Cd6SSe3Te2 in Pm, neutral Se-on-Te antisite (site 1 of 2), 24-atom cell, from the pure elements by LDA (remark: doubtful: it includes the strain energy of another functional's geometry) => defect formation energy -0.40 eV
Cd$_4$Hg$_2$SeTe$_5$ in P3m1, no. 156, Cd$_{\mathrm{Hg}}$ (q = 0) center (next to 1 Se and 3 Te), pure-element reservoirs, 36-atom supercell by r2SCAN+SOC (remark: doubtful: it includes the strain energy of another functional's geometry) => defect formation energy -0.74 eV
Ba$_2$SrNBi in P4/mmm, no. 123, V$_{\mathrm{Sr}}$ (q = 0) center, pure-element reservoirs, 30-atom supercell by PBEsol (remark: doubtful) => defect formation energy 2.20 eV
Cu$_2$In$_3$Ga in P$\bar{4}$m2, no. 115, V$_{\mathrm{In}}$ (q = 0) center (site 2 of 3), pure-element reservoirs, 24-atom supercell by r2SCAN+D3(BJ)-ATM (remark: doubtful: it includes the strain energy of another functional's geometry) => defect formation energy 1.40 eV
NaBa$_3$SbO$_6$ in R$\bar{3}$c, no. 167, Na$_{\mathrm{Sb}}$ (q = 0) center, pure-element reservoirs, 44-atom supercell by optPBE-vdW (remark: doubtful: it includes the strain energy of another functional's geometry) => defect formation energy 7.51 eV
ZnInGeN$_3$ in P2$_1$, no. 4, Zn$_{\mathrm{Ge}}$ (q = 0) center, pure-element reservoirs, 36-atom supercell by r2SCAN+D3(BJ) (remark: doubtful: it includes the strain energy of another functional's geometry) => defect formation energy 3.71 eV
CaMg$_{14}$Hf in P4/mmm, no. 123, V$_{\mathrm{Mg}}$ (q = 0) center (site 4 of 5), pure-element reservoirs, 32-atom supercell by HSE06 (remark: doubtful: it includes the strain energy of another functional's geometry) => defect formation energy 1.42 eV
V$_2$NbMoTe$_8$ in Pmm2, no. 25, Vac$_{\mathrm{V}}$ (q = 0) center (site 2 of 2), pure-element reservoirs, 24-atom supercell by HSE06 (remark: doubtful: it includes the strain energy of another functional's geometry) => defect formation energy 3.03 eV
Ta$_2$MoN$_3$ in P$\bar{6}$2m, no. 189, V$_{\mathrm{N}}$ (q = 0) center, pure-element reservoirs, 36-atom supercell by PBEsol => defect formation energy 2.34 eV
double perovskite Cs2NaBiF6, V(F)^{0} defect, pure-element reservoirs, 30-atom supercell by PBEsol => defect formation energy 5.08 eV
Ag$_2$Cu$_3$ in P4$_2$/m, no. 84, V$_{\mathrm{Ag}}$ (q = 0) center, 30-atom cell, Ag-rich growth conditions by MS-B86bl (remark: doubtful: it includes the strain energy of another functional's geometry) => defect formation energy 0.98 eV
InAl$_4$P$_4$Sb in R3m, no. 160, V$_{\mathrm{P}}$ (q = 0) center (site 4 of 4), pure-element reservoirs, 40-atom supercell by HSE06 (remark: doubtful: it includes the strain energy of another functional's geometry) => defect formation energy 4.26 eV
MgPb$_4$S$_5$ in Immm, no. 71, V$_{\mathrm{S}}$ (q = 0) center (site 3 of 3), pure-element reservoirs, 30-atom supercell by r2SCAN => defect formation energy 2.33 eV
Ga4P3As in R3m, neutral Ga vacancy (site 5 of 8), 48-atom cell, from the pure elements by r2SCAN+rVV10 => defect formation energy 4.77 eV
K2AgCuF6 in I4/mmm, neutral Cu interstitial, 30-atom cell, from the pure elements by PBEsol => defect formation energy 1.25 eV
Ti$_3$W$_5$ in C2/m, no. 12, W$_{\mathrm{Ti}}$ (q = 0) center (next to 8 Ti and 6 W), 24-atom cell, W-rich growth conditions by r2SCAN => defect formation energy -0.25 eV